DFT results

the reaction Ni(CH2CHCH2)(Cp)* → Ni(cyclo[CCHCHCHCH])(CH2CHCH2)* + H* on Al/Ni-terminated NiAl(110) precovered with 22.4 Ni per nm² (0.94 nm² cell) was studied in r2SCAN+rVV10//rev-vdW-DF2 (remark: the same calculation in rev-vdW-DF2 missed its lab check on clean surfaces' barriers; the surface itself rearranges; may include the slab's own magnetism; the program warned about an electronic state; an adsorbate's ring lies on the surface, and has nearly left its metal; an adsorbed state may be short-lived; the barrier may be too high, as the path starts above the reactants' lowest state; only an estimate, as no saddle converged), where its activation barrier from the adsorbed reactant equals 0.77 eV.